| compound | symmetry | system | functional | remark | result |
|---|---|---|---|---|---|
| CuGe4Se3Te2 | I4mm, No. 107 | at 2 GPa | GGA-PBEsol | - | volume per atom 21.4 Å^3/atom |
| CdSr2O3 | C2/c, No. 15 | - | HSE | - | calculated band gap 3.18 eV |
| HfFeCoIn | F-43m | - | GGA-PBEsol | - | near-Fermi-level density of states (DOS, window half-width ≈ 0.2 eV) 0.321 states/eV per atom; average vF 2.277 10⁵ m/s; VRH shear modulus G 101.2 GPa; E_Hill 256.5 GPa; C11 301.4 GPa; C12 125.1 GPa |
| C5H8Cl8V2O5 | P2_1/c, No. 14 | - | LDA | - | calculated band gap 1.04 eV |
| PbGa2Te4 | Cccm, No. 66 | - | LDA | doubtful: it includes the strain energy of another functional's geometry | formation energy from the elements -0.27 eV per atom |
| VMoNi8 | P4/m | -0.8% uniaxial strain along [100] | HSE | - | calculated band gap 0.00 eV |
| SeS | P1 | +2% biaxial strain in the (001) plane | GLLB-SC | doubtful | direction-averaged hole mass mh (harmonic mean) 0.968 m_0 |
| AlGaSSe2 | Cm, No. 8 | Cm order with 57% unlike pairs | HSEsol | - | calculated band gap 2.59 eV |